Computed values

According to TASK on r2SCAN+rVV10 geometries, a polar Pca2_1 Hf0.5Zr0.5O2(001) slab between the (110) faces of two molybdenum electrodes shorted together (t_FE = 10 cation layers, cation-ordered, Mo (bcc) strained to the FE, abrupt interfaces, single domain, P referenced to Fm-3m fluorite) (remark: the same calculation in HSE06 missed its lab check) has an electron barrier (interface that the polarization points away from) of 1.95 eV, an electron barrier (interface that the polarization points toward) of 1.76 eV, a hole barrier (interface that the polarization points away from) of 3.38 eV and a hole barrier (interface that the polarization points toward) of 3.58 eV.
At the ωB97X-D3(BJ) level, gaseous Rh(NH3) (name: amminerhodium) shows a zero-point energy of 1.033 eV, a lowest harmonic wavenumber of 368 cm-1 and a highest harmonic wavenumber of 3609 cm-1.
At the ωB97M-V//r2SCAN+rVV10 level, (cyclopentadienyl)tris(dimethylamido)hafnium adsorbed on a full inhibitor layer of (dimethylamino)trimethylsilane (bound by SiMe3(NMe2) + H* → SiC3H9* + C2H7N; 2.5 per nm²) on a-HfO2 with an OH site density of 6.7 sites/nm² (slab cell with a surface area of 1.19 nm²) (remark: not checked against measurements; one patch of a glass that a learned potential made) shows a molecular adsorption energy (negative if bound) of -1.02 eV.
According to r2SCAN ΔSCF on r2SCAN+rVV10 geometries, an F atom (bonded to C, and to Mo of the surface; F-C 1.54 Å, F-surface Mo 2.28 Å) of intact adsorbed hexafluorobutadiene on bare Mo(110) (coverage 0.89 per nm²) (remark: its lab check passed, but had no case like this; at best metastable, as a reacted form is lower) has a core-level F 1s binding energy (from the Fermi level, calibrated to one measured line) of 684.81 eV.
According to rev-vdW-DF2, surface decomposition of CH3CHCHC(CH3)O* to CH3CCHC(CH3)O* + H* on the Al termination of RuAl(100) has a C-H distance in the transition state (breaking bond) of 1.83 Å, a magnitude of the transition state's imaginary frequency (rigid slab) of 689 cm-1, a net Bader charge on the adsorbate in the transition state of -1.76 e and a zero-point correction to the forward barrier of -0.16 eV.
At the a collision-limit estimate on ωB97M-V//PBE0-D3(BJ) level, the gas-phase reaction La(dmamp)3 → La(dmamp)2 + dmamp (dmamp: 1-dimethylamino-2-methyl-2-propoxo) (remark: not checked against measurements; the functionals disagree widely) shows a log10 of an upper bound on the high-pressure rate constant in s⁻¹ (200 °C) of -36.9, a log10 of an upper bound on the high-pressure rate constant in s⁻¹ (300 °C) of -26.7 and a log10 of an upper bound on the high-pressure rate constant in s⁻¹ (400 °C) of -19.5.
At the HSE06-D3(BJ) level, the band of the symmetric N-H stretch of weakly hydrogen-bonded NH2 bonded to Si (2 modes per cell) at the reacting site before the step N-H* + SiMe3Cl → N-SiMe2Cl* + CH4 on β-Si3N4(0001) with surface densities of 6.0 nm⁻² for NH2 and 6.0 nm⁻² for NH (A_cell = 1.5 nm²) (remark: not checked against measurements) shows an infrared intensity (per cell, field normal to the surface) of 0.2 km/mol.
At the optB88-vdW//r2SCAN+rVV10 level, the reaction C4H4N* + H2O → pyrrole + OH* at a full inhibitor layer of pyrrole (bound by pyrrole → C4H4N* + ½ H2; 4.0 per nm²) on bare (111) face of copper (slab cell with a surface area of 1.48 nm²) (remark: r2SCAN+rVV10 missed its lab check on layers' densities and losses; includes a rearrangement of the surface) shows an activation barrier (from the adsorbed state) of 0.21 eV.
At the rev-vdW-DF2 level, the reaction HF* → F* + H* on Ru(0001) precovered with 3.9 CO per nm² (1.02 nm² cell) (remark: this method missed its lab check on clean surfaces' barriers; it binds differently on the clean surface) shows an energy of the transition state less that on the clean surface, both relative to the gas of -0.01 eV.
At the r2SCAN+rVV10 level, Sb on Mo's site in 2H-MoSe2 (P63/mmc) (remark: the spin is unsure) shows a unpaired electrons (charge +1) of 2, a unpaired electrons (charge 0) of 1, a unpaired electrons (charge -1) of 0.0, a unpaired electrons (charge -2) of 1, a local moment on the Sb atom (charge +1, in its PAW sphere) of 0.00 μB and a local moment on the Sb atom (charge 0, in its PAW sphere) of 0.00 μB.
At the optB88-vdW//rev-vdW-DF2 level, dissociation of adsorbed CH4 into CH3* and H* on Al-terminated θ-CuAl2(001) (remark: not checked against measurements) shows a reaction energy (each species adsorbed separately) of 0.13 eV.
At the PBE0-D3(BJ)/SMD//B3LYP-D4 level, the aqueous reaction NH2OH + Hf(OH)3(OHf(OH)3) → Hf(OH)3(ONH2) + Hf(OH)4 (undissociated molecules at 1 mol/L in pure water, no explicit solvent) (remark: checked against only a few measurements) shows a Gibbs energy of reaction at 25 °C of -10.5 kJ/mol.
According to B2GP-PLYP-D3(BJ)//ωB97X-D3(BJ), cleavage of the BiI–I bond in gas-phase BiI2 (remark: not checked against measurements) has a bond dissociation energy at 0 K of 1.76 eV.
According to optB88-vdW//r2SCAN+rVV10, an inhibitor layer of 3-hexyne (bound by hexyne → C6H9* + ½ H2) on bare TiN(100) (1.78 nm² cell) (remark: r2SCAN+rVV10 missed its lab check on layers' densities and losses; its electronic state is in doubt) has a saturation coverage (until sites run out or further molecules gain over 0.5 eV less than the first) of 2.8 molecules per nm².
According to ωB97M-V//ωB97X-D3(BJ), the gas-phase dissociative electron attachment e⁻ + SnCl(OH)3 → SnCl(OH)2 + OH⁻ (remark: not checked against measurements) has a thermochemical threshold energy at 0 K of 1.98 eV.
At the PBE0-D3(BJ)/SMD//B3LYP-D4 with no outer waters level, the aqueous conversion of [SrF(OH)(H2O)6] (distorted dodecahedral, singlet) to [SrF(OH)(H2O)5] (capped trigonal prismatic, singlet) (balanced with H2O(l)) (remark: not checked against measurements) shows a standard Gibbs energy change at 25 °C of 0.7 kJ/mol.
According to transition-state theory on r2SCAN+rVV10, the reaction SiCl2(g) + H* → SiHCl2* (insertion in a surface bond) at a surface C atom on H-passivated 4H-SiC(000-1) (lateral cell area of 0.98 nm²) (remark: not checked against measurements) has a log10 of the rate of crossing the barrier in s⁻¹ (from the gas at 1 Torr, per free site, 1100 °C) of -2.9, a log10 of the rate of crossing the barrier in s⁻¹ (from the gas at 1 Torr, per free site, 1350 °C) of -2.0, a log10 of the rate of crossing the barrier in s⁻¹ (from the gas at 1 Torr, per free site, 1600 °C) of -1.3 and a log10 of the rate constant of crossing the barrier in s⁻¹ (from the adsorbed state, 1100 °C) of 6.1.
According to rev-vdW-DF2, the band of the wag of SiH2 bonded to two Si (mixed with the twist of SiH2 bonded to two Si; one mode per cell) at the reacting site after the step Si2H6(g) → Si2H5* + H* (at the two atoms of one dimer (bare Si and bare Si)) on clean Si0.25Ge0.75(001)-2×1 (2.5 nm² cell) (remark: not checked against measurements; the product may have lower forms) has an infrared intensity (per cell, field normal to the surface) of 3.4 km/mol.
At the r2SCAN+rVV10 level, the reaction H* + H* → H2(g) (recombinative desorption) at neighbouring atoms of two dimers in one row (Ge-H and Ge-H) on H-covered pseudomorphic Ge0.875Sn0.125(001)-2×1 with the in-plane lattice of Ge, film strain −1.9% (lateral cell area of 2.56 nm²) (remark: one random arrangement of the alloy) shows a zero-point correction to the activation barrier of -0.05 eV and a zero-point correction to the reaction energy (to the separated products) of -0.14 eV.
According to r2SCAN on r2SCAN+rVV10 geometries, an N atom (bonded to 2 C and Hf) of intact adsorbed Hf(NMe2)4 on clean MgO(100) (surface concentration Γ = 0.71 nm⁻²) has a Bader charge of N (ground state) of -1.30 e, a Bader charge of N (with the core hole, counting its charge) of -1.20 e and an adsorbate's gain of Bader electrons with the core hole (which overstates the charge transfer) of 0.15.
According to optB88-vdW//r2SCAN+rVV10, a full inhibitor layer of (dimethylamino)trimethylsilane (bound by SiMe3(NMe2) + H* → SiC3H9* + C2H7N) on amorphous Si2N2O with 1.7 NH2, 3.4 OH and 3.4 NH per nm² (1.18 nm² cell, 2.5 molecules per nm²) (remark: r2SCAN+rVV10 missed its lab check on layers' densities and losses; one patch of a glass that a learned potential made; the slab has a lower form) has a mean reaction energy per molecule of -0.83 eV and a reaction energy of putting back the most weakly held molecule of -0.61 eV.
According to ωB97M-V/C-PCM//B3LYP-D4, the aqueous oxidation of the Ge-Si bond of GeHF2-SiH3 (a cluster model of SiGe) by H2O2 (3 further explicit waters, etchant at 1 mol/L, an alternative to the lowest path found, multistep oxidation) (remark: this method missed its lab check; rough, as a constrained structure stands in for a saddle; ωB97M-V's barriers for Ge and SiGe are far above those from measured etch rates) has a Gibbs energy barrier at 25 °C (largest rise from the reactants or any minimum reached first) of 95.1 kJ/mol.
At the HSE06 level, Sc on Si's site in diamond cubic Si (Fd-3m) (net spin 0 μB at charge +1 and 1 μB at charge 0, in a metastable form at charge +1) (remark: a lower electronic state was found; one charge would lose its carrier to a band; such energies were too low in their lab check) shows a vertical emission energy if radiative (electron capture at charge +1) of 0.95 eV and a vertical photoionization energy (hole release from charge +1) of 0.18 eV.
According to transition-state theory on rev-vdW-DF2//r2SCAN+rVV10, the reaction Ru(EtCp)2 → C14H17Ru* + H* (by C-H scission; Ru(EtCp)2 = bis(ethylcyclopentadienyl)ruthenium) at a full inhibitor layer of 3-hexyne (bound by hexyne → C6H9* + ½ H2; 3.4 per nm²), less one molecule per cell, on bare W(110) (1.48 nm² cell, gas at 10 Pa) (remark: not checked against measurements; with estimated vibrations) has a Arrhenius activation energy of the reaction from the adsorbed state (250 °C) of 0.75 eV, a log10 of the rate constant of the reaction from the adsorbed state in s⁻¹ (250 °C) of 5.4, a log10 of the reverse rate constant in s⁻¹ (250 °C) of -0.1 and a log10 of the reaction probability per collision (250 °C) of -6.6.
According to ωB97M-V/C-PCM//B3LYP-D4, Ge-H bond breaking in GeF3-H (etchant: HF, solvent: water) (3 additional explicit water molecules, 1 M etchant, associative mechanism) (remark: this method missed its lab check; ωB97M-V's barriers for Ge and SiGe are far above those from measured etch rates) has a Gibbs energy barrier at 25 °C (largest rise from the reactants or any minimum reached first) of 83.2 kJ/mol and a log10 of the Eyring rate per bond in s⁻¹ (25 °C, 1 mol/L of etchant) of -1.8.
According to harmonic transition-state theory on r2SCAN+rVV10//rev-vdW-DF2, the reaction CNH2* → NH2* + C* on Si-terminated C49-TiSi2(021) (axes a < c < b) (remark: the same calculation in rev-vdW-DF2 missed its lab check on barriers) has a log10 of the forward rate constant in s⁻¹ (200 °C) of 8.2, a log10 of the forward rate constant in s⁻¹ (300 °C) of 9.1, a log10 of the forward rate constant in s⁻¹ (400 °C) of 9.7 and a log10 of the backward rate constant in s⁻¹ (300 °C, per site at unit coverages) of -6.4.
At the optB88-vdW//rev-vdW-DF2 level, adsorbed W(OH)Cl4 on Si-terminated tetragonal WSi2(112) (remark: the same calculation in rev-vdW-DF2 missed its lab check; the surface itself rearranges; some starts fell apart, so it may be short-lived) shows a formation energy (against W(s), HCl(g), H2O(g) and H2(g)) of -4.12 eV.
According to LDA, Li/Hf co-substituted wurtzite AlN with cation-site fractions of 12.5% Li and 25% Hf (no applied stress, one SQS realization with cell contents Al30Hf12Li6N48) (remark: not checked against measurements) has a lattice constant a of 3.282 Å and a lattice constant c of 4.782 Å.
At the ωB97M-V//ωB97X-D3(BJ) level, the gas-phase silylation RhCp(CO)2 + SiH4 → Rh(SiH3)(CO)2 + CpH shows a Eckart tunneling factor at the highest transition state (100 °C) of 1.5, a Eckart tunneling factor at the highest transition state (200 °C) of 1.3, a Eckart tunneling factor at the highest transition state (300 °C) of 1.2 and a Eckart tunneling factor at the highest transition state (400 °C) of 1.1.
According to ωB97M-V//ωB97X-D3(BJ), the gas-phase dissociation GeO(OH)⁺ → GeO⁺ + OH (remark: not checked against measurements) has a dissociation energy at 0 K of 2.90 eV.
At the LAK on r2SCAN geometries level, a Ga atom (neighbours O at 1.79, 1.79 and 1.83 Å; nearest metal In at 2.90 Å; 2.42 Å from the defect) at an O vacancy (charge +1; the missing O was bonded to 2 Ga and 1 Zn; nearest metals Zn at 2.0 Å, Ga at 2.3 Å, Ga at 2.4 Å, Ga at 3.0 Å and In at 3.4 Å) in amorphous In-Ga-Zn-O (In:Ga:Zn = 1:3:2) (remark: a learned potential made the glass; this form is never the stable one in HSE06) shows a net s spin on the atom (in its PAW sphere) of 0.042 electrons, a net p spin on the atom (in its PAW sphere) of 0.065 electrons and a net d spin on the atom (in its PAW sphere) of 0.017 electrons.
At the rev-vdW-DF2 level, an ordered monolayer of the phosphonic acid C18H39O3P (R-PO(OH)2 → RPO3H* + H*, R = octadecyl, H* on a surface anion) on adsorbate-free monoclinic ZrO2(-111) surface (molecules packed at 4.51 per nm², 2 to a cell) (remark: this kind of calculation missed its lab check; such tilts were far too large; a proton has passed between the heads, so the equation gives their average form) shows a mean tilt of the tails from the surface normal of 40 degrees.